## η-Hf₃N₂
r2SCAN results
out-of-plane (c-axis) ρλ product: 16.50 10⁻¹⁶ Ω m²

## As₂LaPt₂Sr in #164
r2SCAN results
out-of-plane (c-axis) ρλ product: 1332 10⁻¹⁶ Ω m²

## LaCuAlSi2 in I4mm, on the lattice of LaPtAlSi2
r2SCAN results
out-of-plane (c-axis) ρλ product: 51.74 10⁻¹⁶ Ω m²

## palladium monotelluride in #131
r2SCAN results
out-of-plane (c-axis) ρλ product: 42.59 10⁻¹⁶ Ω m²

## Rh5Pt in P4/mmm
r2SCAN results
out-of-plane (c-axis) ρλ product: 4.210 10⁻¹⁶ Ω m²

## AlB₄Sc in #191, 1/1 superlattice
r2SCAN results
out-of-plane (c-axis) ρλ product: 8.067 10⁻¹⁶ Ω m²

## CoSiTa₄ in #97
r2SCAN results
out-of-plane (c-axis) ρλ product: 13.23 10⁻¹⁶ Ω m²

## SrMg2PtCd in I4mm, on the lattice of SrMg2PtIn
r2SCAN results
out-of-plane (c-axis) ρλ product: 15.34 10⁻¹⁶ Ω m²

## GeNiSb in #166
r2SCAN results
out-of-plane (c-axis) ρλ product: 26.08 10⁻¹⁶ Ω m²

## AlB2-type NbB2 in P6/mmm
PBEsol results
out-of-plane (c-axis) ρλ product: 5.914 10⁻¹⁶ Ω m²

## As₂Si₂TaTi in #99, in the TaVSi₂As₂ lattice
r2SCAN results
out-of-plane (c-axis) ρλ product: 53.31 10⁻¹⁶ Ω m²

## AgAuMg₂ in #123
LDA results
out-of-plane (c-axis) ρλ product: 9.310 10⁻¹⁶ Ω m²

## LaRh2Ge2 in I4/mmm
r2SCAN results
out-of-plane (c-axis) ρλ product: 10.62 10⁻¹⁶ Ω m²

## Ir5Rh in P4/mmm
PBEsol results
out-of-plane (c-axis) ρλ product: 4.469 10⁻¹⁶ Ω m²

## Ge₃PdSr in #107
PBEsol results
out-of-plane (c-axis) ρλ product: 20.37 10⁻¹⁶ Ω m²

## LaAlGe in P6/mmm, on the lattice of LaGaGe
r2SCAN results
out-of-plane (c-axis) ρλ product: 32.57 10⁻¹⁶ Ω m²

## LuRuSn in #129, in the LaRuSn lattice
r2SCAN results
out-of-plane (c-axis) ρλ product: 23.12 10⁻¹⁶ Ω m²

## CuInMgSn in #156
r2SCAN results
out-of-plane (c-axis) ρλ product: 17.84 10⁻¹⁶ Ω m²

## InRu₃Ti₂ in #123
r2SCAN results
out-of-plane (c-axis) ρλ product: 12.38 10⁻¹⁶ Ω m²

## Cu₂PdZn₃ in #123
PBEsol results
out-of-plane (c-axis) ρλ product: 9.764 10⁻¹⁶ Ω m²

## Pd2AgSn in P4/mmm
r2SCAN results
out-of-plane (c-axis) ρλ product: 10.94 10⁻¹⁶ Ω m²

## CuGeSr in #187
r2SCAN results
remark: doubtful: two programs disagree under PBEsol
out-of-plane (c-axis) ρλ product: 43.14 10⁻¹⁶ Ω m²

## Cu₅Ni in #187
PBEsol results
out-of-plane (c-axis) ρλ product: 11.26 10⁻¹⁶ Ω m²

## PtRuW₂ in #123
r2SCAN results
out-of-plane (c-axis) ρλ product: 9.687 10⁻¹⁶ Ω m²

## CuGeHf in #187
PBEsol results
remark: doubtful: it relaxed to a cell whose proportions differ from the given one's by over 8%
out-of-plane (c-axis) ρλ product: 11.58 10⁻¹⁶ Ω m²

## AsGeMo in #129
PBEsol results
out-of-plane (c-axis) ρλ product: 15.99 10⁻¹⁶ Ω m²

## AlCZr in #129
PBEsol results
out-of-plane (c-axis) ρλ product: 15.31 10⁻¹⁶ Ω m²

## Sc2RuPd in P4/mmm
r2SCAN results
out-of-plane (c-axis) ρλ product: 16.11 10⁻¹⁶ Ω m²

## Sr2Pt3Sn in R-3m
r2SCAN results
out-of-plane (c-axis) ρλ product: 8.368 10⁻¹⁶ Ω m²

## Au₅In in #187
PBEsol results
out-of-plane (c-axis) ρλ product: 10.54 10⁻¹⁶ Ω m²

## HfMg in #129, in the HfCd lattice
r2SCAN results
out-of-plane (c-axis) ρλ product: 26.25 10⁻¹⁶ Ω m²

## Ag₃Ga in #187, in the AuAg₃ lattice
r2SCAN results
out-of-plane (c-axis) ρλ product: 11.88 10⁻¹⁶ Ω m²